DFT results

TaNbP2 [P4/mmm] / PBE (remark: doubtful) / DOS within ~0.2 eV of E_F 0.716 states/eV per atom / average Fermi velocity 6.093 10⁵ m/s
ordered AlTe₀.₂₅Se₀.₂₅S₀.₅ [P3m1, #156], +1.5% uniaxial strain along [1-100] / PBE+D3(BJ) / atomic volume 24 A^3/atom
TiMoN [I-4m2] / r2SCAN / crystal density 7.322 g/cc / average nearest-neighbor distance 2.092 Å / unit-cell parameter a 4.246 Å / c-axis lattice parameter 7.942 Å / average nearest-neighbor distance at the 3-coordinate Ti site 2.114 Å
ordered Mg₀.₂₅Cd₀.₂₅Zn₀.₅S [P3m1, #156], -0.75% biaxial strain in the (0001) plane / r2SCAN / hole effective mass (harmonic mean over directions) 0.596 m0 / total energy per atom referenced to zero strain 0.927 meV/atom / ⟨σ_∥⟩ (tension positive) -0.916 GPa
WSe3 [Pm-3m] / PET-OMAD-S (machine-learned potential) (remark: doubtful: it includes the strain energy of another functional's geometry) / E − E(P4̄21m) 102.7 meV/atom
TaAsO [C2/m, #12] / SevenNet-l3i5 (machine-learned potential) / modulus of rigidity (Hill average) 19.79 GPa / aggregate Young's modulus Y (VRH) 54.90 GPa
Li2TaNbO6 [P4/m] / HSE06 / calculated smallest valence-to-conduction band gap at the same k-point 3.625 eV
ordered AlTe₀.₅Se₀.₂₅S₀.₂₅ [P3m1, #156] / SCAN / hole effective mass (harmonic mean over directions) 0.348 m0
B₂CoNi [P4/mmm, #123] / LDA / net magnetization 0.2 μB/atom
layered perovskite KLaTiO₄, -1% biaxial strain in the (001) plane / PBEsol / perpendicular strain ε_⊥ along the (001) normal 1.206 %
BaTeF₆ [Fdd2, #43], -2% uniaxial strain along [010] / PBEsol / electron effective mass 3.13 m0
TaTiO4 [Cmmm] / LDA / net magnetization 0.0 μB/atom